We ran SevenNet-0 (machine-learned potential) on CuTi2B2 (P4/mbm) and found that its wavenumber of the lowest-lying optical phonon at the Brillouin zone centre (negative if imaginary) is 148.5 cm⁻¹. When NiSb2 (Fm-3m) (cell parameters taken from PtSb2) is calculated with DFT (r2SCAN) (remark: without LO-TO splitting), the ω_max(Γ) is 94 cm⁻¹.